Formula & Space group & Case & Theory & Remark & Result \\
\hline
alpha-quartz silica & - & lithium at an interstitial site neighboring substitutional magnesium on the silicon site (Li_i–Mg_Si), M_tot = 1 μ_B at q = +2, M_tot = 2 μ_B at q = +1, metastable state at q = +1 & HSE06 & it has rearranged away from the named sites; the same atoms are lower as another defect; a lower electronic state was found; from an extrapolated curve; such values missed their lab check & Franck–Condon energy EFC in final charge state +2, from the ground-state geometry of initial charge state +1 1.75 eV \\
4H-silicon carbide & P63mc, No. 186 & substitutional beryllium on the silicon site (Be_Si), 4H polytype, charge 0, spin 1, on the hexagonal site of Si, about Cs symmetry, nucleus: Si with 4 C at 1.87 to 1.89 Å, 1.87 Å from the atom with the most spin, mean of 2 alike & HSE06 & the isotropic part lacks core polarization & Fermi-contact hyperfine coupling a for silicon-29 11.6 MHz; ²⁹Si anisotropic hyperfine parameter b (with A∥ = a + 2b) 0.23 MHz \\
cyclo[C(CH2CH3)(SiH2)CHCHCHCH]_ads → cyclo[C(CH2CH3)(SiH)CHCHCHCH]_ads + H_ads at the Co/Si-terminated CoSi2(110) surface & - & - & rev-vdW-DF2 & not checked against measurements & reaction energy for separately adsorbed reactants and products 0.06 eV \\
gaseous Ga(acac)3 & - & name: tris(acetylacetonato)gallium & binary-encounter-Bethe (BEB) theory on Hartree-Fock orbitals with an ωB97M-V threshold & this method missed its lab check & maximum total electron-impact ionization cross section 44.5 Å² \\
O diffusion along the Σ19 (116)[1-10] symmetric tilt grain boundary in bcc W & - & - & RPBE & the same calculation in r2SCAN missed its lab check & energy barrier for interstitial oxygen migration parallel to [1-10] 0.95 eV; energy barrier for interstitial oxygen migration parallel to [33-1] 3.21 eV \\
Mg at the (11-23)[1-100] symmetric tilt grain boundary in hcp Ru & - & substituting for Ru, 1.21 solute atoms per nm² & r²SCAN & - & smallest distance between an magnesium atom and any ruthenium atom 2.69 Å; net atomic charge of the Mg solute from Bader analysis 1.60 e; extra boundary-normal displacement of the grains compared with the clean boundary (positive = expansion) 0.02 Å \\
aqueous oxidation of the Si-H bond of Si-H at a corner of a ten-atom cage cut from silicon and capped with H, as on a (111) face (a cluster model of silicon) by peracetic acid with HF & - & concerted oxidation pathway, 3 extra explicit waters, 1 mol L⁻¹ pre-associated etchant & ωB97M-V/C-PCM//B3LYP-D4 & this method missed its lab check & Gibbs energy change ΔG for forming the prereaction complex from the separated reactants at 25 °C 35.2 kJ mol⁻¹; GTS − ΣG(isolated reactants) (25 °C, Si-O and H-O formed, Si-H and O-O cleaved, 2 H transferred) 142.6 kJ mol⁻¹; Gibbs energy ΔG of the post-reactive complex relative to the reactants at infinite separation (25 °C) -375.1 kJ mol⁻¹ \\
(0001)-oriented α-Al2O3 with a hydroxylated surface (15.3 bridging OH sites/nm²) & - & band of the O-H stretch of hydrogen-bonded OH bonded to two Al and Hf (the higher in wavenumber of 2 such; one mode per cell) at the reacting site after the step O-H* + Hf(OMe)4 → O-Hf(OMe)3* + MeOH, A_cell = 1.4 nm² & r²SCAN+rVV10 & such values missed their lab check in r2SCAN+rVV10; the product may have lower forms & vibrational frequency in the harmonic approximation 3710 cm^-1; harmonic frequency with H replaced by D 2697 cm^-1 \\
(001) facet of monoclinic-phase HfO2, fluorinated to 7.6 bridging F per nm² & - & O atom (bonded to H and C; donating an H bond to O) of intact adsorbed hexafluoroacetylacetone (enol), at a coverage of 0.95/nm² & PBEsol ΔSCF on r²SCAN+rVV10 geometries & not checked against measurements; one of several forms of this termination; the surface is metastable, as it has a lower form; at best metastable, as a reacted form is lower & O 1s XPS binding-energy shift w.r.t. O bonded to H and C in gas-phase 1,1,1,5,5,5-hexafluoro-2,4-pentanedione (Hhfac) -1.33 eV \\
CF4 on the fluorinated rutile TiO2(110) surface carrying 5.2 terminal and 5.2 bridging F atoms per nm² & - & undissociated, 0.87 molecules/nm² & rev-vdW-DF2//r²SCAN+rVV10 & not checked against measurements; depends on the slab's thickness; the surface is metastable, as it has a lower form & adsorption energy, negative when adsorption is favourable -0.14 eV \\
(01-12) CrF3 at the fivefold site & - & reaction Cr* + 3 F* + Sn(acac)2(g) → Cr vacancy + CrF2(acac)(g) + SnF(acac)(g) at a top Cr atom (originally bonded to 5 F), A = 1.27 nm² per surface cell & rev-vdW-DF2//r²SCAN+rVV10 & r2SCAN+rVV10 missed its lab check on which materials etch; includes a rearrangement of the surface; its electronic state is in doubt & overall reaction energy per atom removed 4.08 eV \\
amorphous In-Zn oxide (In:Zn = 1:2) & - & Zn atom (with a share of the trapped electrons; neighbours O at 1.88 and 1.95 Å; nearest metal Zn at 2.44 Å; 2.88 Å from the defect) at an O vacancy holding one H (charge -1; as H on metal; the missing O was bonded to 4 Zn; nearest metals Zn at 1.8 Å, Zn at 1.8 Å, Zn at 2.0 Å, Zn at 2.1 Å and Zn at 2.9 Å) & r²SCAN & not checked against measurements; a learned potential made the glass; it may ionize in a larger cell; metals trap two of the electrons, and in HSE06 such forms are almost never as stable as charge +1; without the cell's charged background, about 0.2 eV higher per unit of positive charge; with the core hole its sign may differ & initial-state Zn 1s core-level shift (CLS) from the mean Zn binding energy in the defect-free film 1.11 eV; defect-induced initial-state shift in the Zn 1s binding energy of the same atom 1.25 eV \\
one cadmium atom on an unsupported 1T-HfSe2 monolayer with two selenium vacancies, one on each side, at the closest possible distance & - & adsorbed state, 46-atom supercell of the sheet & r²SCAN+rVV10 & the spin state depends on the k-mesh & absolute HOMO level on the vacuum scale, atom side -4.74 eV; ε_LUMO relative to E_vac on the atom's side -4.56 eV \\
tetragonal (P42/nmc) Hf0.5Zr0.5O2 with Ca on 6.25% of the cation sites and compensating vacancies on 3.12% of the O sites & - & clamped to the polar phase's (111) plane at -2% biaxial strain, in its own lowest orientation, one quasi-random Hf15Zr15Ca2O62 cell & LDA & the same calculation in r2SCAN+rVV10 missed its lab check; the tetragonal cell is distorted, and is tetragonal only on average & energy referenced to the polar Pca21 film -47.8 meV per formula unit \\
ZrO2 (polar orthorhombic, No. 29) doped with La and Nb on 6.25% and 6.25% of the cation sites respectively & - & (001) film, biaxial strain ε = +2%, one Zr28La2Nb2O64 quasirandom cell, lowest-lying unconstrained +P to −P path found, 32 f.u. & r²SCAN & not checked against measurements; the path passes a structure below both polar states & polarization reversal barrier 0.5 meV per formula unit \\
amorphous InGaZnO4 cooled from the melt at 3 K/ps & - & O atom (bonded to 1 In, 2 Ga and 1 Zn; 3.23 Å from the defect) at an O vacancy holding one H (charge -1; as H on metal; the missing O was bonded to 2 Ga and 2 Zn; nearest metals Ga at 1.6 Å, Zn at 1.7 Å, Zn at 2.0 Å, Ga at 2.5 Å and Zn at 3.4 Å) & r²SCAN & such values missed their lab check; a learned potential made the glass; it may ionize in a larger cell; metals trap two of the electrons, and in HSE06 such forms are almost never as stable as charge +1 & C_Q(¹⁷O) -3.25 MHz; ηQ 0.71 \\
TiSi2 (titanium disilicide) & Fddd, No. 70 & substitutional vanadium on the silicon site & PBEsol on r²SCAN geometries & not checked against measurements & defect formation energy of dissolved V, chemical potentials fixed by bulk V and bulk Si 1.49 eV \\
oxygen interstitial (O_i) in the vicinity of the SiO2–4H-SiC(11-20) interface & - & 1.0 Å inward from interface 2 in amorphous SiO2, bonded to 2 Si at q = +2 and to 2 Si at q = -2, Fermi level at 4H-SiC VBM, chemical potentials from O2 molecules & r²SCAN & one site in one model; includes a wider rearrangement of the stack; the defect moves or rebonds away from this site; its depth differs with its charge; not checked against measurements & ΔEf, charge state +2 -4.23 eV; ΔEf, charge state +1 -2.84 eV \\
SiCH3 adsorbed on Al/Cu-terminated θ-CuAl2(101) & - & - & rev-vdW-DF2 & - & adsorbate net charge from Bader charge analysis -0.88 e; work function change upon adsorption at one adsorbate per 1.41 nm² -0.20 eV; highest unscaled harmonic adsorbate frequency ω_max 3026 cm^-1 \\
H/Si(100)-(2×1) at 1 ML coverage (one H on each dimerized Si) & - & band of the umbrella of CH3 bonded to N (one mode per cell) at the reacting site after the step Si-H* + Hf(NEtMe)4 → Si-NEtMe* + HfH(NEtMe)3, A_cell = 1.2 nm² & r²SCAN+rVV10 & not checked against measurements; the product may have lower forms & IIR per cell (E ⊥ surface) 0.4 km/mol \\
bilayer of GaSe-type Ga2SSe (S-Ga-Ga-Se from the bottom) on ZrS2 sliding from AbC AccA to AbC BaaB stacking & - & stacking listed bottom to top, anions in uppercase, layers strained to a common in-plane lattice constant & optB86b-vdW & not checked against measurements; sensitive to the choice of valence shells & interlayer binding energy (in AbC AccA stacking) 20.24 meV/Å²; ΔE_slide out of AbC AccA stacking 19.26 meV per unit cell; area-normalized sliding barrier for sliding away from AbC AccA stacking 1.652 meV/Å^2; E_barrier for interlayer sliding out of AbC BaaB stacking 8.02 meV per unit cell; τ_max out of AbC AccA stacking 346 MPa \\
the gas-phase dissociation Nb(vinyl)Cl4 → NbCl4 + C2H3 & - & - & CCSD(T)//ωB97X-D3(BJ) & not checked against measurements; some of this molecule's thresholds have a large triples correction & bond dissociation energy at 0 K 2.07 eV \\
gaseous SnF4(CO) & - & name: carbonyltetrafluorotin & binary-encounter-Bethe (BEB) theory on G0W0 levels//ωB97X-D3(BJ) & not checked against measurements & total ionisation cross section σ_ion for 15 eV electrons 0.00261 Å²; total ionisation cross section σ_ion for 20 eV electrons 1.37 Å²; total ionisation cross section σ_ion for 30 eV electrons 4.62 Å²; total ionisation cross section σ_ion for 50 eV electrons 8.10 Å²; total ionisation cross section σ_ion for 70 eV electrons 9.55 Å²; total ionisation cross section σ_ion for 100 eV electrons 10.2 Å² \\
the reactant complex of the gas-phase ligand exchange Mo(CH2CHCH2)4 + Al(CH3)3 → Mo(CH2CHCH2)3(CH3) + Al(CH2CHCH2)(CH3)2 & - & singlet & ωB97X-D3(BJ) & - & S − S(separated reactants) at 298 K and 1 bar -159.3 J/(mol K); Hirshfeld partial charge summed over the first reactant's atoms 0.22 e \\